First-principles data

Mg2YBiO6 in R3, W substituting for Bi, 1 in 4 by DFT (r2SCAN) -> unit cell dimension a 5.399 Å, unit-cell parameter c 14.37 Å, mean distance between the dopant and its 6 nearest neighbours 1.943 Å, per-atom volume change ΔV/V_0 -0.834 %